Computed values

compound & symmetry & case & method & density of states within about 0.2 eV of the Fermi energy [states/eV per atom] \\
\hline
BaCa2Sn(001) surface & Cmcm, No. 63 & film 9.0 angstroms in thickness & r2SCAN+SOC & 1.140 \\